First-principles data

r2SCAN+rVV10 predicts that LiTl3S2 [C2/m] has a volume of 26.6 Å³/atom.

r2SCAN+rVV10 predicts that TaI4 [P-1] has an energy above hull of 10 meV/atom, a cohesive energy of 3.35 eV/atom, a density of 5.94 g/cm³ and a formation energy with spin-orbit coupling of -0.513 eV/atom.